DFT results

HSE predicts that GdIr2Ga2 in #139 (+1% [001] uniaxial strain) has a magnetic moment per atom of 1.44 μB per atom. GGA-PBEsol predicts that CrTiAs2 in P-3m1 (on the lattice of CrHfAs2) has a magnetic moment per atom of 0.00 μB per atom. HSE gives LaCoSi2 in #63 a magnetic moment per atom of 0.20 μB per atom. LDA gives ScCoPtAg in #47 a magnetic moment per atom of 0.18 μB per atom. vdW-DF-cx gives VPtSi in #194 a magnetic moment per atom of 0.21 μB per atom. HSE predicts that Rh2FeAl in #123 has a magnetic moment per atom of 1.13 μB per atom. PBEsol+U predicts that Eu2PdPtGe6 in #38 has a magnetic moment per atom of 1.40 μB per atom. r²SCAN gives AgCuF6 in #149 a magnetic moment per atom of 0.00 μB per atom.